Calculated properties

one F atom on suspended graphene containing a double vacancy with its 4 rim C atoms replaced by N
functional: HSE06-D3(BJ) on r²SCAN+rVV10 geometries
remark: barely checked against measurements
binding energy at the most stable site (relative to the free atom, positive if bound): 1.43 eV
E_ads(½ F₂) at the deepest site: -0.68 eV
energy of the deepest site relative to adsorption on the pristine sheet: -0.19 eV